r2SCAN predicts that neutral Bᵢ in Sr₃Ta₄O₁₂ [Im3̄] (38-atom simulation cell) has a maximum atomic displacement in the host lattice of 0.506 Å.

PBEsol gives P_As in Pb₂AsI [R3m] (1 out of 7) a density of states within about 0.4 eV of the Fermi energy of 0.114 states/eV per atom.

r2SCAN predicts that the (010) surface of ScHf2NiCu2Al3 [Amm2] (11.1 Å film) has a γ_surf of 2.26 J/m².

PBEsol gives Ca_K in K₂AuBr₄ [P4/mmm] (1 out of 8) a density of states within about 0.4 eV of the Fermi energy of 0.259 states/eV per atom.

PBEsol gives the (010) surface of InAlTe3 [Cc] (12.9 Å film) a γ_surf of 0.36 J/m².

MS-B86bl gives Cd_In in Zr₅In [P6̄2m] (1 out of 6) (remark: doubtful: it includes the strain energy of another functional's geometry) a substitution energy E_sub of 0.65 eV.

BEEF-vdW gives Cd_Sn in La₃NiSn [P6₃/mmc] (1 out of 6) a density of states within about 0.4 eV of the Fermi energy of 1.186 states/eV per atom.

HSE06 gives YScN₂ [R3m] a calculated width of the largest electronic gap close to EF of 0.914 eV and a calculated energy separation between the highest filled and lowest empty states of 0.914 eV.